Computed values

Calculations on HgGa5 [P-6m2, #187] with DFT-r2SCAN yield a density of states within about 0.2 eV of the Fermi level of 0.366 states/eV per atom.
Calculations on TiTa4VC4 [C2/m] (+2% biaxial strain in the (001) plane) with DFT-PBEsol yield a density of states within about 0.2 eV of the Fermi level of 0.282 states/eV per atom, an energy relative to the unstrained cell of 15.99 meV/atom and a mean in-plane stress, positive in tension of 10.49 GPa.
Calculations on a freestanding sheet of WS2 (tungsten disulfide) with DFT-PBE yield a density of states within about 0.2 eV of the Fermi level of 0.403 states/eV per atom and a mean in-plane Young's modulus of the sheet of 101.6 N/m.
With DFT-PBEsol, we obtain for TaCu [R-3m, #166] a density of states within about 0.2 eV of the Fermi level of 0.759 states/eV per atom.